Calculated properties

With LAK with a full core hole on r2SCAN geometries, we obtain for an O atom (neighbours Zn at 1.87 Å (which has 3 O), Zn at 1.98 Å (4 O), Zn at 2.08 Å (4 O), In at 2.20 Å (3 O); 2.55 Å from the defect) at an O vacancy (charge 0; the missing O was bonded to 3 In and 1 Zn; nearest metals In at 1.5 Å, In at 2.0 Å, Zn at 2.8 Å, In at 2.8 Å and In at 3.3 Å) in a-InGaZnO4 at a low density of 5.24 g/cm³ (remark: such values missed their lab check; a learned potential made the glass) a change in oxygen K-edge X-ray absorption onset energy from that of the same atom without the defect of 0.19 eV and an O K-edge absorption centroid shift relative to the same atom without the defect of -0.03 eV.